At the r2SCAN with HSE06 band edges level, a copper vacancy in AlCuSSe in I2$_{1}$2$_{1}$2$_{1}$ shows a (0/-) defect level above the top of the valence band of 0.15 eV and a (0/-) defect level below the bottom of the conduction band of 2.47 eV.
At the r2SCAN level, the (1 1 0) facet of CuPdRhS$_{4}$ in Imma (terminated by a half-occupied layer of Cu over PdRhS$_{4}$) shows an average surface energy of 0.84 J m⁻² and an average of the principal surface stresses (mean of both faces, tension positive) of -0.2 N/m.
At the r2SCAN level, a neutral Pd vacancy in vacancy-ordered double perovskite K2PdCl6 in Fm-3m (Pd-rich) (remark: ends as Cl on Pd's site beside a vacancy of Cl) shows a change in total magnetization of 0.0 Bohr magnetons.
At the r2SCAN+rVV10 level, the (1 0 1) facet of AgAs$_{2}$In$_{3}$Se$_{2}$ in P-4m2 (terminated by Ag over Se) shows an electron work function of 5.0 eV.